Within DFT (r2SCAN), Sb_As in tetragonal La4GeAs2 in I-42d (1 of 8 replaced) is found to have a lattice parameter a of 9.314 Å, a cell length c of 9.342 Å, an avg. dopant–NN distance (8 neighbors) of 3.315 Å and a change in cell volume per atom of 1.388 %.